Formula; Space group; Case; Functional; Remark; Result
substitutional silicon on an titanium site in a-Ti42Si8N50; -; mean over sites; RPBE on r2SCAN geometries; "not checked against measurements; a learned potential made the glass; sites were chosen for an easy hop of the host's atom"; vacancy-mediated migration barrier into an adjacent Ti vacancy 1.08 eV
the 180° domain wall on (010) in polar orthorhombic (Pca21) ZrO2; -; with the tetragonal pattern kept and the polar layers shifted by half a cell, strained across the polar axis by 0% along a and -3% along b; r2SCAN+rVV10; not checked against measurements; "calculated electronic band gap (of a single domain, on the supercell's k-mesh) 4.3 eV; calculated electronic band gap (with the walls, on the supercell's k-mesh) 4.3 eV; upward shift of the valence band top from its single-domain position 0.08 eV; E_c − E_c(single domain) 0.02 eV"
wurtzite ZnO with Na on 8.33% of the cation sites and Ga on 8.33% of the cation sites; -; stress-free, one quasi-random Zn40Na4Ga4O48 cell; HSE; not checked against measurements; open-circuit longitudinal sound velocity along the c axis 6.13 km s⁻¹
Pd adatom on free-standing graphene with a divacancy having 4 edge C atoms substituted by O; -; -; rev-vdW-DF2 on r2SCAN+rVV10 geometries; the same calculation in r2SCAN+rVV10 missed its lab check; "E_b at the lowest-energy site, relative to the free atom (positive = bound) 1.55 eV; relative energy of the permeation transition state (reference: isolated atom) 0.66 eV; energy at the most stable site relative to an adatom on the pristine sheet -0.24 eV; transition-state energy of through-layer migration, adatom on the pristine layer as reference 1.96 eV"
am-HfO2 with a surface OH concentration of 6.7 per nm²; -; As atom (bonded to 3 H, and to Hf of the surface) of intact adsorbed AsH3, coverage 0.84 per nm²; HSE06 ΔSCF on r2SCAN+rVV10 geometries; "not checked against measurements; one small patch, and a learned potential made the glass"; ΔBE(As 3d5/2) vs. gas-phase AsH3 (reference As bonded to 3 H) -1.10 eV
amorphous In-Ga-Zn oxide (In:Ga:Zn = 1:2:1); -; "O atom (bonded to 2 In and 1 Ga; 2.89 Å from the defect) at an O vacancy (charge 0; the missing O was bonded to 1 In, 1 Ga and 1 Zn; nearest metals Ga at 1.6 Å, Zn at 1.8 Å, In at 2.0 Å, Zn at 3.4 Å and Ga at 3.5 Å)"; r²SCAN; "not checked against measurements; a learned potential made the glass; with the core hole its sign may differ"; "initial-state oxygen 1s core-electron binding energy minus its mean value in the film without defects -0.08 eV; O 1s binding energy shift in the initial-state approximation, relative to the same atom without the defect 0.00 eV"
free-standing (0001) film of 6 cation layers cut from layered hexagonal (P63/mmc) GaN; -; indexed on a 3.3 × 3.3 × 4.7 Å cell, bare; r2SCAN+rVV10; not checked against measurements; "mean effective coordination number CN_eff for cation plane 1 from the top surface and its counterpart from the bottom surface 3.4; mean effective coordination number CN_eff for cation plane 2 from the top surface and its counterpart from the bottom surface 3.5; mean effective coordination number CN_eff for cation plane 3 from the top surface and its counterpart from the bottom surface 3.5"
amorphous InGaZnO4; -; "O atom (bonded to 2 In and 2 Zn; 3.82 Å from the defect) at an O vacancy holding one H (charge -1; as H on metal; the missing O was bonded to 1 In, 1 Ga and 2 Zn; nearest metals Ga at 2.0 Å, In at 2.1 Å, Zn at 2.3 Å, Zn at 2.4 Å and In at 3.6 Å)"; r²SCAN; "such values missed their lab check; a learned potential made the glass; it may ionize in a larger cell; metals trap two of the electrons, and in HSE06 such forms are almost never as stable as charge +1"; "¹⁷O quadrupole coupling C_Q (eQV_zz/h) 2.07 MHz; asymmetry parameter of the nuclear quadrupole interaction 0.29"
Be-substituted m-phase HfO2 (P21/c) with a Be cation fraction of 3.12% and a compensating O-vacancy fraction of 1.56%; -; stress-free, one quasi-random Hf31BeO63 cell; r2SCAN+rVV10; not checked against measurements; "B_H 195 GPa; Hill-averaged shear modulus 99 GPa"
beta-Si3N4; #176; carbon atom occupying a silicon lattice site next to oxygen in an interstitial position, charge -1, spin 1/2, about C1 symmetry, nucleus: Si with 4 N at 1.71 to 1.74 Å, 1.71 Å from the atom with the most spin; DD-PBE0 on HSE06 geometries; this charge is never the stable one; Voronoi atomic spin population ρ 0.014 electrons
O_Se point defect in suspended monolayer 2H-MoSe2; -; -; rev-vdW-DF2; -; stable charge state at midgap Fermi level 0.00 e
gas-phase reaction Bi(OtBu)3 → Bi(OH)(OtBu)2 + Me2C=CH2; -; -; ωB97M-V//PBE0-D3(BJ); not checked against measurements; "enthalpy of activation, ΔH‡, at T = 298 K for one step 232.6 kJ/mol; activation Gibbs energy ΔG‡ at 298 K and 1 bar for a single step 229 kJ/mol; activation Gibbs energy ΔG‡ at 500 K and 1 bar for a single step 228 kJ/mol; activation Gibbs energy ΔG‡ at 700 K and 1 bar for a single step 226 kJ/mol"
the reaction Ru(C2H5)Cl(CO)3* + H* → RuCl(CO)3* + C2H6* on Ru(0001); -; -; harmonic transition-state theory on rev-vdW-DF2; "this method missed its lab check on barriers; a ligand is bound by another atom than usual"; "log10(k_f/s⁻¹) at 200 °C, per site at unit coverages 0.4; log10(k_f/s⁻¹) at 300 °C, per site at unit coverages 2.7; log10(k_f/s⁻¹) at 400 °C, per site at unit coverages 4.3"
free-standing 1T-HfSe2 monolayer with Mo at the Hf site; -; -; r2SCAN+rVV10; "a shallow level, mostly set by the cell's size; depends on the cell's size; such values missed their lab check"; "ε(0/−) − E_v 0.17 eV; E_c − ε(0/−) 0.78 eV; CTL (0/-1) w.r.t. vacuum -5.73 eV"
aqueous cleavage of the Si-N bond of Si(OH)3-NHSiH3 (a cluster model of silicon nitride) by HO2⁻ (keeping its O-O bond); -; 3 further explicit waters, etchant at 1 mol/L, associative path; LC-ωPBE-D3(BJ)/SMD//B3LYP-D4; "this method missed its lab check; the change with temperature is unreliable; ωB97M-V's Si-N barriers are far below those from measured etch rates"; log10 of the per-bond transition state theory rate in s⁻¹ at 80 °C in 1 M etchant 4.9
amorphous TiO2 film surface with an areal OH density of 4.1/nm²; -; "reaction [C5H7O2]* + HfCl4 → Cl* + [C5H7O2]HfCl3* at a full inhibitor layer of acetylacetone (enol) (bound by Hacac + OH* → C5H7O2* + H2O; 2.0 per nm²), less one molecule per cell,, 1.46 nm² cell"; ωB97M-V//r2SCAN+rVV10; "not checked against measurements; from a constrained structure, not a true saddle; one patch of a glass that a learned potential made"; "E_TS relative to the separated reactants -1.28 eV; barrier height measured from the adsorbed state 0.62 eV"
decomposition of surface-bound PFO to surface-bound PF and oxygen adatom on Rh(211); -; -; optB88-vdW//rev-vdW-DF2; not checked against measurements; reaction energy for separately adsorbed reactants and products -0.37 eV
clean Si-Co-Si trilayer-terminated CoSi2(111); -; "surface Si atom (bonded to 3 Co and 2 Si, and to Al of the adsorbate; level with the adsorbate-free surface's top heavy atom; one of 3 alike) beside reacted AlHMe2 (split into CH3Al (on Co and Si), H (on Co and Si) and CH3 (on Si)), coverage 0.91 per nm²"; r2SCAN+rVV10; other products may be lower; "minimum bond distance r_min(Si–Co) 2.18 Å; d_max(Si–Co) 2.27 Å; minimum Si–Si bond length 2.51 Å; maximum Si–Si bond length 2.58 Å; r(Si_surf–Al_ads) 2.57 Å"
W(110) with Mg in a quarter of its top layer; -; -; r2SCAN+rVV10; the added element's arrangement is assumed; WF 4.6 eV
gas-phase negative ion formation via e⁻ + MnBr(CO)2 → Mn(CO)2⁻ + Br; -; -; ωB97M-V//ωB97X-D3(BJ); "not checked against measurements; a ground state's spin is unsure; spin-contaminated"; minimum energy thermochemically required for the reaction at 0 K 3.17 eV
a-InGaZnO (In:Ga:Zn = 1:3:6); -; "Zn atom (neighbours O at 1.94, 1.95, 1.98 and 2.18 Å; nearest metal Ga at 2.78 Å; 2.96 Å from the defect) at interstitial H (charge 0; as H on metal; nearest metals Zn at 1.8 Å, Ga at 2.8 Å, Zn at 2.9 Å, Zn at 3.0 Å and Zn at 3.2 Å)"; HSE06 on r2SCAN geometries; "a learned potential made the glass; the structure isn't a minimum in HSE06; the isotropic part lacks core polarization; this form is never the stable one in HSE06"; "⁶⁷Zn isotropic hf coupling -4.8 MHz; principal ⁶⁷Zn HFCC (smallest in magnitude) -4.7 MHz; ⁶⁷Zn hyperfine principal value (intermediate in magnitude) -4.8 MHz; ⁶⁷Zn hyperfine principal value (largest in magnitude) -4.8 MHz"
amorphous In-Ga-Zn oxide (In:Ga:Zn = 1:3:2); -; "Ga atom (neighbours O at 1.83, 1.83 and 1.84 Å; H at 1.68 Å; nearest metal Ga at 2.93 Å; 1.68 Å from the defect) at an O vacancy holding one H (charge -1; as H on metal; the missing O was bonded to 1 In and 2 Ga; nearest metals Ga at 1.8 Å, Ga at 2.0 Å, Ga at 2.8 Å, In at 3.0 Å and Zn at 3.3 Å)"; r²SCAN; "not checked against measurements; a learned potential made the glass; metals trap two of the electrons, and in HSE06 such forms are almost never as stable as charge +1; includes a lasting rearrangement of the glass; without the cell's charged background, about 0.2 eV higher per unit of positive charge; with the core hole its sign may differ"; "initial-state gallium 1s core-electron binding energy minus its mean value in the film without defects 0.34 eV; Ga 1s binding energy shift in the initial-state approximation, relative to the same atom without the defect 0.34 eV"
gas-phase ion-pair formation e⁻ + MgH(NMe2) → MgH⁺ + NMe2⁻ + e⁻; -; -; B2GP-PLYP-D3(BJ)//ωB97X-D3(BJ); not checked against measurements; minimum energy thermochemically required for the reaction at 0 K 9.44 eV
H_O in orthorhombic Hf0.5Zr0.5O2 between TiN(111) electrodes with 5.6 extra O per nm²; -; 1.2 Å from the electrode's outer plane at interface 2, at a site bonded to 3 Ti + 1 Zr, 6.3×10¹³ per cm²; r²SCAN; one site in one model; "number of electrons the electrode gains from the defect, from Bader analysis 0.35; shortest interatomic distance from the H atom to a bonded neighbor, Ti 2.04 Å; Bader partial charge of H -0.78 e"